DFT results

r²SCAN gives LiDyRhSb (F-43m) a NN Dy–Rh separation of 2.86 Å, a NN Li–Dy separation of 2.86 Å and a NN Li–Sb separation of 2.86 Å.

r2SCAN+U+rVV10 gives RbAgFeBr5 (C2/c) a NN Fe–Br separation of 2.35 Å, a NN Ag–Br separation of 2.54 Å and a NN Rb–Br separation of 3.37 Å.

r²SCAN gives Sr₄ZnTi₃O₁₂ (Im3̄m, no. 229) a NN Ti–O separation of 1.91 Å, a NN Zn–O separation of 2.01 Å and a NN Sr–O separation of 2.77 Å.

r²SCAN predicts that Os₂As₃P (Pm, no. 6) has a NN Os–P separation of 2.35 Å, a NN As–P separation of 2.43 Å, an As–As nearest-neighbor distance of 2.44 Å and a NN Os–As separation of 2.44 Å.

r2SCAN+rVV10 predicts that C₁₄H₁₁Cl₂NO (Cc, no. 9) has a NN H–N separation of 1.02 Å, a NN C–H separation of 1.08 Å, a NN C–O separation of 1.23 Å, a C–C nearest-neighbor distance of 1.38 Å and a NN C–Cl separation of 1.73 Å.

r²SCAN gives Ca2Ni (Cmcm) a Ni–Ni nearest-neighbor distance of 2.30 Å and a NN Ca–Ni separation of 2.88 Å.

r2SCAN+rVV10 predicts that Ba2Pt4BiSb3 (P-4m2) has a NN Pt–Sb separation of 2.67 Å, a NN Pt–Bi separation of 2.76 Å and a NN Ba–Pt separation of 3.52 Å.

r²SCAN predicts that La₂AgIn₇ (P4mm, no. 99) has a NN Ag–In separation of 2.62 Å, an In–In nearest-neighbor distance of 2.72 Å and a NN La–In separation of 3.56 Å.

r²SCAN gives RbAcF₄ (P4/mmm, no. 123) a NN Ac–F separation of 2.53 Å and a NN Rb–F separation of 2.84 Å.

r2SCAN+rVV10 predicts that CsMgAuSe₂ (Cmme, no. 67) has a NN Au–Se separation of 2.44 Å, a NN Mg–Se separation of 2.60 Å and a NN Cs–Se separation of 3.64 Å.

r²SCAN gives MgPtGa6 (C2/m) a NN Pt–Ga separation of 2.53 Å, a Ga–Ga nearest-neighbor distance of 2.54 Å and a NN Mg–Pt separation of 2.78 Å.

r2SCAN+rVV10 predicts that CsBiMgTe3 (P21/m) has a NN Mg–Te separation of 2.78 Å, a NN Bi–Te separation of 2.96 Å and a NN Cs–Te separation of 3.84 Å.